DFT results

gas-phase dissociative ionization e⁻ + Ta(NMe2)3 → Ta(NMe2)2 + NMe2⁺ + 2 e⁻ by B2GP-PLYP-D3(BJ)//ωB97X-D3(BJ) (remark: not checked against measurements; a ground state's spin is unsure; the ion is taken intact, though it has a lower isomer) → thermodynamic threshold energy at 0 K 12.67 eV
bare Ru(0001) slab, reaction Ru(tmm)(CO)3 → Ru(tmm)(CO)2* + CO* (Ru(tmm)(CO)3 = tricarbonyl(trimethylenemethane)ruthenium) at a full inhibitor layer of methanesulfonic acid (bound by MeSO3H → CH3SO3* + ½ H2; 5.7 per nm²), A = 1.57 nm², P = 10 Pa by transition-state theory on rev-vdW-DF2//r2SCAN+rVV10 (remark: not checked against measurements; a structure isn't fully relaxed; an inhibitor lifts off the surface, over an unknown barrier; from a constrained structure, not a true saddle; includes a rearrangement of the surface; the final products' energy is unknown; the inhibitors move aside, over an unknown barrier; with estimated vibrations) → common logarithm of the net per-site reaction rate in s⁻¹ at 150 °C, competition from other reactions ignored -53.8, common logarithm of the net per-site reaction rate in s⁻¹ at 250 °C, competition from other reactions ignored -43.8, common logarithm of the net per-site reaction rate in s⁻¹ at 350 °C, competition from other reactions ignored -36.9
gas-phase reaction Zr(NMe2)4(NHMe2) → Zr(NMe2)4 + HNMe2 by PBE0-D3(BJ) → d(Zr-N) to the leaving ligand in the reactant 2.559 Å, cumulative Wiberg-Mayer bond order of the leaving ligand to the remaining fragment 0.21, relaxed force constant (1/compliance constant) of the scissile bond 50 N/m, Bader charge of the leaving ligand in the reactant 0.03 e, vertical electronic dissociation energy (unrelaxed fragments) 93 kJ/mol
aqueous [Cu(CN)(H2O)3], roughly tetrahedral, singlet, ligand bound by 1 C; ligand, in any protonation state: cyanide by B3LYP-D4/C-PCM with no outer waters → Cu–C(ligand) bond length 1.882 Å, shortest Cu–OH2 bond length 2.212 Å, Cu–H2O bond length (max) 2.220 Å
bare TiN(100) surface, reaction MoCl5 → MoCl4* + Cl* at a full inhibitor layer of pyrrole (bound by pyrrole → C4H4N* + ½ H2; 3.9 per nm²), less one molecule per cell,, A = 1.78 nm², P = 10 Pa by transition-state theory on r2SCAN+rVV10 (remark: not checked against measurements; from a constrained structure, not a true saddle; the inhibitors move aside, over an unknown barrier; with estimated vibrations) → log10(k_rev/s⁻¹) at 400 °C 10.2, log10 of the site-normalized forward reaction rate in s⁻¹ at 400 °C, treating the reaction as irreversible 4.1
interstitial H in amorphous Ga2O3, mean over samples by HISS + transition-state theory with r2SCAN prefactors (remark: a learned potential made the glass; the activation energy is too high, to judge by measurements) → log₁₀(D / cm² s⁻¹) in charge state +1 at 100 °C -20.8, log₁₀(D / cm² s⁻¹) in charge state +1 at 200 °C -16.7, log₁₀(D / cm² s⁻¹) in charge state +1 at 300 °C -14.0, log₁₀(D / cm² s⁻¹) in charge state +1 at 400 °C -12.1
gas-phase dissociation Mo(NtBu)2(NH2) → Mo(NtBu)2 + NH2 by r2SCAN-D4//ωB97X-D3(BJ) (remark: not checked against measurements; a ground state's spin is unsure) → bond dissociation energy (BDE) at 0 K 3.95 eV
CH₃N(CH)CH₂* → CH₃NCH₂* + CH* on Al/Rh-terminated RhAl(110) by rev-vdW-DF2 (remark: not checked against measurements) → reaction energy with each species adsorbed separately 0.44 eV
reaction Rh(EtCp)(cod)* + O* → Rh(cyclo[C(CHCH3)CHCHCHCH])(cod)* + OH* on Rh(111), cod: 1,5-cyclooctadiene by harmonic transition-state theory on rev-vdW-DF2 (remark: this method missed its lab check on barriers; the barrier may be too low, as DFT didn't follow the whole path) → log10 of the forward rate constant in s⁻¹ at 200 °C, per site at unit coverages 3.7, log10 of the forward rate constant in s⁻¹ at 300 °C, per site at unit coverages 5.3, log10 of the forward rate constant in s⁻¹ at 400 °C, per site at unit coverages 6.4, log10 of the reverse rate coefficient in s⁻¹ per surface site at 300 °C, for unit coverages of the reacting species -8.1
gas-phase reaction Co(MeCp)(CO)2 + H2 → CoH(CO)2 + MeCpH by transition-state theory on PBE0-D3(BJ) (remark: not checked against measurements; the saddle lies below the separated products; a ground state's spin is unsure; the products need a change of spin; oxidative addition wasn't searched) → base-10 logarithm of the per-molecule reaction rate in s⁻¹ at 200 °C and p(co-reactant) = 100 Pa -18.5, base-10 logarithm of the per-molecule reaction rate in s⁻¹ at 300 °C and p(co-reactant) = 100 Pa -14.5, base-10 logarithm of the per-molecule reaction rate in s⁻¹ at 400 °C and p(co-reactant) = 100 Pa -11.8
amorphous mixed oxide of indium, gallium and zinc in the atomic proportions 4:1:1, O atom (of a hydroxyl; neighbours Ga at 1.84 Å (which has 4 O), In at 2.20 Å (6 O); H at 0.967 Å; 0.97 Å from the defect) at interstitial H (charge -1; as a hydroxyl; nearest metals Ga at 2.5 Å, Zn at 2.7 Å, In at 2.7 Å, Zn at 3.1 Å and In at 3.2 Å) by LAK on r2SCAN geometries (remark: such values missed their lab check; a learned potential made the glass; it may ionize in a larger cell; metals trap two of the electrons, and in HSE06 such forms are almost never as stable as charge +1; the sign means little, as η is near 1) → C_Q (e²qQ/h) of ¹⁷O -7.46 MHz, η (EFG) 0.89
gaseous MoCl2(OH), name: dichloro(hydroxo)molybdenum by ωB97M-V//ωB97X-D3(BJ) → ΔE_relax (cation, neutral geometry → cation geometry) -0.57 eV, change in anion energy upon geometry optimization from the neutral structure -0.60 eV
LaF₃(0001), ligand transfer F* + BCl3 → Cl* + BFCl2, which hands Cl to a top La atom (originally bonded to 9 F), 1.33 nm² surface cell by r2SCAN+rVV10 → r(Cl-La) at the TS, bond formed 2.93 Å, r(B-F) at the TS, bond formed 1.38 Å, r(B-Cl) at the TS, bond broken 2.06 Å, r(F-La) at the TS, bond broken 5.25 Å, lower bound on the imaginary frequency of the transition state 33 cm-1
the D023 Al3Zr(114) / 7 atomic planes of Ta-terminated rock-salt TaN(111) / D023 Al3Zr(114) junction, listed from the bottom up, matched at 1:7:1 surface cells, strained by up to 3.5%, each crystal's close-packed rows turned from the last one's by 26° then 26°, the two leads aligned by r²SCAN (remark: an idealized interface) → interlayer distance between the lower Al₃Zr and TaN 2.39 Å, closest Al-N approach between the lower Al₃Zr and the TaN 3.50 Å, closest Al-Ta approach between the lower Al₃Zr and the TaN 2.64 Å, closest Zr-Ta approach between the lower Al₃Zr and the TaN 2.87 Å
reaction Ir(MeCp)* + H* → Ir* + MeCpH* on Ir(111), MeCpH: 1-methylcyclopentadiene by harmonic transition-state theory on rev-vdW-DF2 (remark: this method missed its lab check on barriers; the saddle is only one stage's, and another may be higher; a much lower path may exist; DFT didn't follow the whole path) → log10 of the forward rate constant in s⁻¹ at 200 °C, per site at unit coverages -8.5, log10 of the forward rate constant in s⁻¹ at 300 °C, per site at unit coverages -5.1, log10 of the forward rate constant in s⁻¹ at 400 °C, per site at unit coverages -2.7, log10 of the reverse rate coefficient in s⁻¹ per surface site at 300 °C, for unit coverages of the reacting species 6.7
w-aluminum nitride, complex formed by H at an interstitial site and the Al vacancy, most stable configuration of each charge state by HSE (remark: the spin is unsure; not checked against measurements) → hydrostatic strain-induced shift in formation energy for charge state q = 0 at ΔV/V = -1.5% 68 meV, hydrostatic strain-induced shift in formation energy for charge state q = 0 at ΔV/V = +1.5% -82 meV, formation energy at -2% (001) biaxial strain relative to the unstrained crystal, q = 0 99 meV, formation energy at +2% (001) biaxial strain relative to the unstrained crystal, q = 0 -204 meV, strain-induced shift in formation energy for the lowest-energy defect orientation, uniaxial stress along [100], -1% strain, q = 0 11 meV, strain-induced shift in formation energy for the lowest-energy defect orientation, uniaxial stress along [100], +1% strain, q = 0 -38 meV